We ran r2SCAN on Na3IrH4 (space group I4/mmm, tetragonal) and found that its magnetic moment is 0.00 μB/atom. We ran r2SCAN on YNi3Cu2 (space group P6/mmm, hexagonal) and found that its magnetic moment is 0.00 μB/atom. When Mn4W3O13 (space group P-43m, cubic) is calculated with PBE, the magnetic moment is 0.00 μB/atom. When svyatoslavite (CAS2) is calculated with r2SCAN, the magnetic moment is 0.00 μB/atom. When IrBeSi (space group Pnma) is calculated with r2SCAN, the magnetic moment is 0.00 μB/atom. When PaCBr (space group P4/nmm, tetragonal) is calculated with r²SCAN+rVV10, the magnetic moment is 0.00 μB/atom. We ran r²SCAN+rVV10 on Ca3Bi2I6 (space group R-3m, rhombohedral) and found that its magnetic moment is 0.00 μB/atom. We ran r²SCAN+rVV10 on Cs3ZnCl5 (space group P2221, orthorhombic) and found that its magnetic moment is 0.00 μB/atom. When GdLuO2Te (space group Cmce, orthorhombic) is calculated with r2SCAN, the magnetic moment is 0.00 μB/atom. When Ce2CrMoO6 (space group P21/c, monoclinic) is calculated with r2SCAN, the magnetic moment is 0.20 μB/atom. We ran r²SCAN+D4 on Ti2VS4 (space group C2/m, monoclinic) and found that its magnetic moment is 0.00 μB/atom. When ZrTeO4F2 (space group P1, triclinic) is calculated with r2SCAN, the magnetic moment is 0.00 μB/atom. We ran PBE on BaGdAuSe3 (space group Cmcm) and found that its magnetic moment is 0.00 μB/atom. When Zn2SiS4 (space group Pmn21, orthorhombic) is calculated with r²SCAN+rVV10, the magnetic moment is 0.00 μB/atom. When Sr2Mn2BiAs3 (space group Pmmn, orthorhombic) is calculated with r2SCAN, the magnetic moment is 0.00 μB/atom. When magnesium thioaluminate (space group R-3m, rhombohedral) is calculated with PBE, the magnetic moment is 0.00 μB/atom. We ran r2SCAN on PbOs2O6 (space group P-31m, trigonal) and found that its magnetic moment is 0.00 μB/atom. When copper(I) orthovanadate (space group I-42m, tetragonal) is calculated with r2SCAN, the magnetic moment is 0.00 μB/atom. We ran PBE on Nb2IrB2 (space group Pnnm, orthorhombic) and found that its magnetic moment is 0.00 μB/atom. When Ca2NiGe (space group Cmcm, orthorhombic) is calculated with r2SCAN, the magnetic moment is 0.00 μB/atom. When Cs4P2O7 (space group Amm2, orthorhombic) is calculated with r2SCAN, the magnetic moment is 0.00 μB/atom. We ran PBEsol on Ta2Ni3Si (space group P63/mmc) and found that its magnetic moment is 0.00 μB/atom. We ran r2SCAN on La2YGe6 (space group Cmmm, orthorhombic) and found that its magnetic moment is 0.00 μB/atom. When LiMnAlSb2 (space group P-4m2, tetragonal) is calculated with r2SCAN, the magnetic moment is 0.00 μB/atom. We ran r2SCAN on zinc metaarsenite (space group P42/mbc, tetragonal) and found that its magnetic moment is 0.00 μB/atom. When RbTlBi2O4 (space group P1, triclinic) is calculated with r2SCAN, the magnetic moment is 0.00 μB/atom. We ran r²SCAN+rVV10 on Li3FeF6 (space group R-3) and found that its magnetic moment is 0.00 μB/atom. We ran r²SCAN+rVV10 on LiScSe2 (space group P2/m, monoclinic) and found that its magnetic moment is 0.00 μB/atom. We ran r2SCAN on MgNi11 (space group Immm) and found that its magnetic moment is 0.61 μB/atom. We ran r2SCAN on EuNi4Cu (space group P6/mmm, hexagonal) and found that its magnetic moment is 0.85 μB/atom. We ran r2SCAN on CaTc2Si2 (space group I4/mmm, tetragonal) and found that its magnetic moment is 0.00 μB/atom. When TaWC (space group P3m1, trigonal) is calculated with PBE, the magnetic moment is 0.00 μB/atom.